DFT results

We ran HSE06 hybrid DFT on Sr3MgPd3 (space group Cmcm) and found that its density of states within about 0.4 eV of the Fermi level is 0.364 states/eV per atom.

When a neutral In-on-Cu antisite defect in CuIn2 (space group I41/acd, no. 142) (24-atom simulation cell) is calculated with HSE06 hybrid DFT, the density of states within about 0.4 eV of the Fermi level is 0.272 states/eV per atom.

We ran GGA-PBEsol on a neutral Ga vacancy in AgGaTe2 (space group R3m) (28-atom cell) and found that its density of states within about 0.4 eV of the Fermi level is 0.331 states/eV per atom.

When a neutral Bi-on-Sn antisite defect in In5Sn2Bi4 (space group P2/m, no. 10) (33-atom simulation cell) is calculated with vdW-DF3-opt2, the density of states within about 0.4 eV of the Fermi level is 0.492 states/eV per atom.

When K at the Ba position in Ba2Mg17 (space group R-3m, no. 166) (site fraction 1/4) is calculated with GGA-PBEsol, the density of states within about 0.4 eV of the Fermi level is 0.517 states/eV per atom.

We ran r2SCAN meta-GGA on a neutral missing In atom (next to 3 N) in In4N2PAs (space group P3m1, no. 156) (32-atom simulation cell) and found that its density of states within about 0.4 eV of the Fermi level is 0.299 states/eV per atom.

When Al at the Fe position (site 6 of 6) in Fe11Co (space group P-6m2, no. 187) (9.09% Al doping) is calculated with AM05, the density of states within about 0.4 eV of the Fermi level is 1.502 states/eV per atom, the spin polarisation near the Fermi level is -21.54 %, the net spin moment of the cell is 24.68 μB and the largest spin moment on one atom is 2.497 μB.

We ran r2SCAN meta-GGA on CuSnSb (space group P3m1) and found that its density of states within about 0.4 eV of the Fermi level is 0.397 states/eV per atom.

We ran r2SCAN meta-GGA on TaSn3S4Se4 (space group P2/m, no. 10) and found that its density of states within about 0.4 eV of the Fermi level is 0.162 states/eV per atom.

We ran GGA-PBEsol on Zr6AlGaP (space group P-6, no. 174) and found that its density of states within about 0.4 eV of the Fermi level is 0.968 states/eV per atom, its shear modulus (Hill average) is 61.55 GPa, its Young's modulus (Hill average) is 158.3 GPa, its highest zone-centre vibration of the computed cell is 374.3 cm⁻¹, its energy of mixing from Zr6Al2P and Zr6Ga2P in the P-62m structure is 0.067 meV/atom and its Poisson's ratio (Hill average) is 0.286.

When a neutral Al-on-Zr antisite defect in Zr2NiAl8 (space group P4/mmm, no. 123) (33-atom simulation cell) is calculated with GGA-PBEsol, the density of states within about 0.4 eV of the Fermi level is 0.367 states/eV per atom.

We ran HSEsol on Bi at the Ca position in dicalcium cuprate (Ca2CuO3) (space group Immm, no. 71) (site fraction 1/10) and found that its density of states within about 0.4 eV of the Fermi level is 0.131 states/eV per atom.